- the aqueous cleavage of the Si-O bond of Si(OH)3-OZr(OH)3 (a cluster model of a silicate of Zr) by water, 3 further explicit waters, in pure water, associative path: LC-ωPBE-D3(BJ)/SMD//B3LYP-D4 (remark: this method missed its lab check; the metal has fewer neighbors than in many solids, so may react far more easily than its film; the metal may hold too few waters; forms with a further bridge, which can be much lower, were left out) Gibbs energy barrier at 25 °C (largest rise from the reactants or any minimum reached first) 74.4 kJ/mol, log10 of the Eyring rate per bond in s⁻¹ (25 °C, in pure water) -0.2
- amorphous In-Ga oxide (In:Ga = 3:1), O atom (neighbours In at 2.10 Å (which has 5 O), In at 2.16 Å (5 O), In at 2.22 Å (6 O); 3.62 Å from the defect) at an O vacancy holding one H (charge -1; as H on metal; the missing O was bonded to 3 In and 1 Ga; nearest metals In at 2.0 Å, Ga at 2.1 Å, In at 2.5 Å, In at 3.3 Å and In at 3.6 Å): DFT (r2SCAN) (remark: such values missed their lab check; a learned potential made the glass; it may ionize in a larger cell; metals trap two of the electrons, and in HSE06 such forms are almost never as stable as charge +1; includes a lasting rearrangement of the glass) quadrupole coupling C_Q of ¹⁷O 2.91 MHz, field-gradient asymmetry η 0.64
- gaseous ZnMe(NHtBu)⁻, doublet, anion of: (tert-butylamido)(methyl)zinc: ωB97X-D3(BJ) (remark: the ion is at best metastable) Hirshfeld charge on the Zn atom -0.06 e, Hirshfeld charge on the methyl ligand -0.43 e, Hirshfeld charge on the tert-butylamido ligand -0.52 e, Hirshfeld spin population on the Zn atom 0.74, Hirshfeld spin population on the methyl ligand 0.15, Hirshfeld spin population on the tert-butylamido ligand 0.11
- H-terminated Si(001)-(2×1), reaction SiCl2(g) + H* → SiHCl2* (insertion in a surface bond) at a surface Si atom, 2.36 nm² simulation cell: r²SCAN+rVV10 (remark: not checked against measurements) activation barrier (from the adsorbed state) 0.56 eV, transition-state energy (relative to the separated reactants) -0.07 eV, reverse barrier 1.96 eV, overall barrier (largest rise from any state to a later one) 0.56 eV
- amorphous In-Zn oxide (In:Zn = 1:1), O atom (bonded to 1 In and 3 Zn at 1.95 to 2.20 Å), defect-free, quenched sample 2: HSE06 on r²SCAN geometries (remark: such values missed their lab check; a learned potential made the glass; the sign means little, as η is near 1) quadrupole coupling C_Q of ¹⁷O -1.51 MHz
- CH₃NH₂(a) → CH₃NH(a) + H(a) on the Ru(101̄5) facet: harmonic transition-state theory on RPBE//rev-vdW-DF2 log10 of the forward rate constant in s⁻¹ (200 °C) 4.6, log10 of the forward rate constant in s⁻¹ (300 °C) 6.1, log10 of the forward rate constant in s⁻¹ (400 °C) 7.1, log10 of the backward rate constant in s⁻¹ (300 °C, per site at unit coverages) 1.0, log10 of the reaction probability per collision from the gas (300 °C) -3.2
- Lu-doped wurtzite AlN with Lu on 8.33% of cation sites, (0001) film under -1% biaxial strain, one quasirandom Al₄₄Lu₄N₄₈ supercell, lowest of the unconstrained polarization-reversal paths found, 48 f.u. reversed: r²SCAN+rVV10 volume per cation site (at the transition state) 21.79 Å³, c/a ratio (at the transition state) 1.649, calculated band gap (at the transition state) 4.10 eV
- R-type MoSe₂ homobilayer switching from AbA BcB to AbA CaC stacking by interlayer sliding, P⊥ = 0.5 GPa, sites bottom → top, anions uppercase: optB86b-vdW (remark: the same calculation in r2SCAN+rVV10 missed its lab check; sensitive to the choice of valence shells) width of a shear domain wall (Frenkel-Kontorova model) 3.45 nm
- SiO₂(101) (α-cristobalite, single SiOH: 4.9 nm⁻²), Cl atom (in Cl3H3MoN2; bonded to Mo; one of 2 alike) of the adsorbed product of the step O-MoCl4* + N2H4 → O-MoCl3(NHNH2)* + HCl (earlier: MoCl5 binds at O-H and loses Cl as HCl), coverage = 0.61/nm2: PBEsol ΔSCF on r²SCAN+rVV10 geometries (remark: its lab check passed, but had no case like this; the product may have lower forms) core-level Cl 2p3/2 binding energy (from the vacuum level of the adsorbate-free surface, calibrated to one measured line) 204.97 eV
- amorphous Ta₂O₅ with 4.7 OH/nm², reaction O-H* + ZrCp(NMe2)3 → O-Zr(C5H5)(NMe2)2* + HNMe2 (first ligand exchange), 1.27 nm² simulation cell: r²SCAN+rVV10 (remark: this method missed its lab check on barriers; no saddle was found; one patch of a glass that a learned potential made; the barrier from the intact adsorbed state is unknown) activation barrier (from the start of the path) 0.00 eV, overall barrier (largest rise from any state to a later one, desorption included) 1.01 eV
- bare (110)-oriented molybdenum surface, Cl atom (bonded to 3 Mo of the surface; one of 3 alike) of reacted SiHCl3 (split into SiH (on Mo) and 3 × Cl (on Mo)), coverage = 0.89/nm2: r²SCAN on r²SCAN+rVV10 geometries (remark: other products may be lower) Bader charge of Cl (ground state) -0.63 e, Bader charge of Cl (with the core hole, counting its charge) -0.12 e, adsorbate's gain of Bader electrons with the core hole (which overstates the charge transfer) 0.58, range of the initial-state Cl 2p3/2 shifts over the like atoms (highest less lowest) 0.13 eV
- atomic H on the AlN(0001) surface with its top Al atoms 75% OH-capped and 25% H₂O-capped, adsorbate loading of 1.00 per nm²: r²SCAN+rVV10 (remark: the program warned about an electronic state; a self-trapped state could be lower; the gap nearly closes, so it's sensitive to the cell and method; the slab has an unscreened polarization field; the surface is metastable, as it has a lower form; a bond of the surface opens) nonlocal dispersion term of the adsorption energy -0.12 eV, zero-point energy change on adsorption 0.30 eV, highest harmonic wavenumber of the adsorbate 3680 cm-1
- the gas-phase dissociation Et2O → CH3CH2OCH2 + CH3, parent molecule: diethyl ether: B2GP-PLYP-D3(BJ)//ωB97X-D3(BJ) (remark: not checked against measurements) bond dissociation energy at 0 K 3.57 eV
- amorphous InGaZnO_x (In/Ga/Zn molar ratio 5/1/3), O atom (bonded to 2 In and 2 Zn; 3.95 Å from the defect) at interstitial H (charge -1; as a hydroxyl; nearest metals Zn at 2.4 Å, Ga at 2.5 Å, In at 2.6 Å, In at 2.7 Å and In at 2.8 Å): LAK on r²SCAN geometries (remark: such values missed their lab check; a learned potential made the glass; metals trap two of the electrons, and in HSE06 such forms are almost never as stable as charge +1) quadrupole coupling C_Q of ¹⁷O 3.08 MHz
- substitutional C at a site 2.2 Å below the W(110) surface, structural relaxation displaces carbon from the site: r²SCAN+rVV10 on rescaled rev-vdW-DF2 geometries (remark: the same calculation in rev-vdW-DF2 missed its lab check on pure metals) substitution energy (C taken from gaseous CH4 minus 2 H2, W returned to solid W) 4.29 eV, segregation energy (from the like site 4.4 Å deep, negative if this site is favored) -0.43 eV
- amorphous InGaZnO_x (In/Ga/Zn molar ratio 1/1/2), In atom (bonded to 5 O at 2.09 to 2.19 Å), defect-free, melt-quenched sample 5: DFT (r2SCAN) (remark: such values missed their lab check, which had only other elements; a learned potential made the glass) quadrupole coupling C_Q of ¹¹⁵In 213 MHz, field-gradient asymmetry η 0.70